Computed values

When amorphous Hf44Y35Ti21 oxide is calculated with r²SCAN+rVV10 (remark: a learned potential made the glass), the harmonic phonon specific heat at 500 K is 0.425 kJ/(kg K) and the harmonic phonon specific heat at 600 K is 0.439 kJ/(kg K).

When amorphous Ge0.29Si0.13Te0.42Se0.16 is calculated with r²SCAN+rVV10 (remark: a learned potential made the glass), the harmonic phonon specific heat at 100 K is 0.193 kJ/(kg K), the harmonic phonon specific heat at 150 K is 0.226 kJ/(kg K), the harmonic phonon specific heat at 200 K is 0.243 kJ/(kg K), the harmonic phonon specific heat at 250 K is 0.253 kJ/(kg K), the harmonic phonon specific heat at 300 K is 0.259 kJ/(kg K) and the harmonic phonon specific heat at 400 K is 0.265 kJ/(kg K).

When amorphous Zr81Ti19 oxide is calculated with r²SCAN+rVV10 (remark: a learned potential made the glass), the harmonic phonon specific heat at 100 K is 0.182 kJ/(kg K), the harmonic phonon specific heat at 150 K is 0.293 kJ/(kg K), the harmonic phonon specific heat at 200 K is 0.379 kJ/(kg K), the harmonic phonon specific heat at 250 K is 0.443 kJ/(kg K), the harmonic phonon specific heat at 300 K is 0.489 kJ/(kg K) and the harmonic phonon specific heat at 400 K is 0.547 kJ/(kg K).

We ran r2SCAN on amorphous Fe0.85B0.1C0.05 (remark: a learned potential made the glass; some cells are partly ordered) and found that its harmonic phonon specific heat at 500 K is 0.482 kJ/(kg K) and its harmonic phonon specific heat at 600 K is 0.490 kJ/(kg K).